formula; symmetry; case; theory; result
intermetallic Fe2Rh3Zn; No. 164; -; DFT-r2SCAN; enthalpy of formation -0.36 eV atom⁻¹
silver zinc aluminum telluride (AgZn2AlTe4); No. 121; interstitial H atom; r2SCAN+rVV10, against HSE06's band edges; "donor ionization energy 1.18 eV; acceptor CTL w.r.t. VBM 0.89 eV; energy separation between the deepest defect level and the nearest band edge 0.89 eV"
K2SrTaO4F; No. 62; -; DFT-r2SCAN; net magnetic moment μ 0.00 μB per atom
palladium(II) selenide (PdSe); No. 160; -; DFT-r2SCAN; net magnetic moment μ 0.00 μB per atom
cesium rhodium palladium telluride (Cs6RhPd23Te12); No. 8; -; DFT-r2SCAN; average volume per atom 25.3 Å^3/atom
Cd3Se2S; Cc; (101) surface; r2SCAN+rVV10; surface energy per unit area 0.51 J/m²
iron chromium oxide (Fe2Cr3O12); No. 14; -; r2SCAN+U+rVV10; calculated E_gap 2.25 eV
tungsten sulfoselenide (WSeS); No. 164; -; r2SCAN+rVV10; "D_calc 8.43 g/cm^3; energy above the convex hull of competing phases 11 meV per atom; cohesion energy 5.48 eV atom⁻¹"